Computed values

Q: What does r2SCAN give for Cu substituting for Al (13-fold site) in Fe3Al2Si3 (space group P-1) (1 in 8) (remark: doubtful: the moment doesn't fit the electron count, so bands are partly filled on this k-mesh)?
A: The net spin magnetization integrated over the cell is 1.025 μ_B and the highest spin moment of any atom is 0.922 μ_B.

Task: estimate the r2SCAN+D4 result for neutral V_Au in monoclinic CsAuCdSe2 (space group No. 12) (calculated in a cell of 30 atoms) (remark: doubtful).
Answer: net spin magnetization integrated over the cell 0.436 μ_B and highest spin moment of any atom 0.108 μ_B

Task: estimate the N12 result for Mg_La in triclinic Ba2LaRuO6 (space group No. 2) (1 of 4 replaced) (remark: not the ground state).
Answer: net spin magnetization integrated over the cell 11 μ_B

Q: What does HSE06 give for neutral O_i in rhombohedral SmC3O6H3 (space group No. 160) (calculated in a cell of 26 atoms)?
A: The net spin magnetization integrated over the cell is 10 μ_B and the highest spin moment of any atom is 4.896 μ_B.

Task: estimate the mTASK result for neutral V_Cl (site 1 of 2) in rhombohedral Na2ScAgCl6 (space group No. 146) (calculated in a cell of 30 atoms).
Answer: net spin magnetization integrated over the cell 1 μ_B and highest spin moment of any atom 0.470 μ_B

Task: estimate the r2SCAN+rVV10 result for Ge_In in wolframite InTaO4 (1 of 4 replaced).
Answer: net spin magnetization integrated over the cell 1 μ_B and highest spin moment of any atom 0.246 μ_B

Q: What does HSE06 give for Ge_Ga in orthorhombic ScGaAl2N4 (space group No. 65) (1 of 4 replaced) (remark: doubtful)?
A: The net spin magnetization integrated over the cell is 0.250 μ_B and the highest spin moment of any atom is 0.092 μ_B.

Q: What does r2SCAN+rVV10 give for neutral V_Hg in monoclinic Sr2HgO2Br2 (space group No. 12) (calculated in a cell of 28 atoms)?
A: The net spin magnetization integrated over the cell is 2 μ_B and the highest spin moment of any atom is 0.873 μ_B.

Q: What does optB88-vdW give for a neutral Ge vacancy (next to 4 Ge) in Ge2Si (space group P31m) (36-atom cell) (remark: doubtful)?
A: The net spin magnetization integrated over the cell is 0.244 μ_B and the highest spin moment of any atom is 0.033 μ_B.

Q: What does PBEsol give for Te substituting for Sb in CsSnSb (space group P3m1) (1 in 9) (remark: doubtful)?
A: The net spin magnetization integrated over the cell is 0.211 μ_B and the highest spin moment of any atom is 0.015 μ_B.

Task: estimate the PBEsol result for neutral V_I (site 1 of 2) in rhombohedral NaYIn2I6 (space group No. 146) (calculated in a cell of 30 atoms).
Answer: net spin magnetization integrated over the cell 1 μ_B and highest spin moment of any atom 0.153 μ_B

Task: estimate the rVV10 result for As_S (next to 3 Ca and 3 Sb) in rhombohedral Ca3Sb2S4Te2 (space group No. 166) (1 of 16 replaced).
Answer: net spin magnetization integrated over the cell 0.925 μ_B and highest spin moment of any atom 0.172 μ_B